Simulation summary

crystal & system & method & remark & core-level Hf 4f7/2 binding energy (from the vacuum level of the adsorbate-free surface, calibrated to one measured line) [eV] \\
\hline
hydroxylated monoclinic HfO2(001), with 7.6 bridging OH per nm² & surface Hf atom (bonded to 6 O, and to F of the adsorbate; 1.2 Å below the adsorbate-free surface's top heavy atom) beside intact adsorbed SiF4, coverage 0.95 per nm² & PBEsol ΔSCF on r2SCAN+rVV10 geometries & its lab check passed, but had no case like this; its calibration, in a metal, may not carry over; less sure for a transition metal in a compound & 21.35 \\